Calculations on Cu(111) with a top layer of composition Cu0.75Ta0.25 with RPBE (remark: the added element's arrangement is assumed) yield a WF of 4.31 eV.